Calculated properties

The reaction Hf(OtBu)4 → Hf(OtBu)3* + OtBu* (Hf(OtBu)4 = tetrakis(tert-butoxo)hafnium) on Ru(0001) (clean surface) (1.57 nm² cell) was studied in optB88-vdW//r2SCAN+rVV10 (remark: not checked against measurements), where its reaction energy (from the separated reactants to the adsorbed products, with the surface annealed) equals -2.72 eV. the conversion of AlF* + H* to Al* + HF* over the molybdenum (321) surface was studied in optB88-vdW//rev-vdW-DF2 (remark: this method puts whole depositions too far uphill), where its reaction energy (each species adsorbed separately) equals 2.02 eV. the reaction (Cp)* → cyclo[CCHCHCHCH]* + H* on Al/Ni-terminated NiAl(110) precovered with 12.8 Al per nm² (0.94 nm² cell) was studied in rev-vdW-DF2 (remark: not checked against measurements; the surface itself rearranges), where its reaction energy (each species adsorbed separately) equals 0.51 eV. Within RPBE//rev-vdW-DF2, the reaction IrCl(CO)3* + H* → Ir(CO)3* + HCl* on the Al/Ir-terminated IrAl(110) surface (remark: this method puts whole depositions too far uphill) is found to have a reaction energy (each species adsorbed separately) of 0.31 eV. Within r2SCAN+rVV10//rev-vdW-DF2, the dissociation step *CHCHC → *C2H2 + *C on the (111) facet of Pt (remark: not checked against measurements) is found to have a reaction energy (each species adsorbed separately) of -0.22 eV. the reaction CH3NH* → CH3N* + H* on Si-terminated NiSi2(111) was studied in optB88-vdW//rev-vdW-DF2 (remark: not checked against measurements), where its reaction energy (each species adsorbed separately) equals 0.88 eV. Within rev-vdW-DF2, the surface reaction CH3NCH(ad) → CH3N(ad) + CH(ad) on Si-terminated MoSi2(10-11) (hexagonal phase) (remark: not checked against measurements) is found to have a reaction energy (each species adsorbed separately) of -0.29 eV. the reaction cyclo[CH2CH2CH2CHCHCH]* → chd* + H* on Ir(211) (chd: 1,3-cyclohexadiene) was studied in rev-vdW-DF2 (remark: not checked against measurements), where its reaction energy (each species adsorbed separately) equals -0.59 eV. Within optB88-vdW//r2SCAN+rVV10, the reaction Hf(NMe2)4 → C8H23HfN4* + H* (by C-H scission; Hf(NMe2)4 = tetrakis(dimethylamido)hafnium) at a full inhibitor layer of butanethiol (bound by BuSH → C4H9S* + ½ H2; 6.1 per nm²), less one molecule per cell, on bare Cu(111) (1.48 nm² cell) (remark: not checked against measurements; a product has no bond to the surface, and might desorb) is found to have a reaction energy (from the separated reactants to the adsorbed products) of 0.52 eV. SiI3CH2CHCH2* → CH2CHCH2* + SiI3* on Ni/Si-terminated NiSi(111) was studied in rev-vdW-DF2 (remark: not checked against measurements), where its reaction energy (each species adsorbed separately) equals -1.45 eV. Within ωB97M-V//r2SCAN+rVV10, the reaction OH* + tBuCOOH → O2CtBu* + H2O (tBuCOOH = pivalic acid) on amorphous SiO2 with 4.1 OH/nm² (1.45 nm² cell) (remark: not checked against measurements; one patch of a glass that a learned potential made; the slab has a lower form) is found to have a reaction energy (from the separated reactants to the adsorbed products) of -0.51 eV, a reaction energy (from the separated reactants to the separated products) of -0.20 eV and a desorption energy of the gaseous product of 0.30 eV. Within optB88-vdW//rev-vdW-DF2, the elementary step WOF3* + * → WOF2* + F* on W(110) (remark: this method puts whole depositions too far uphill) is found to have a reaction energy (each species adsorbed separately) of 0.15 eV.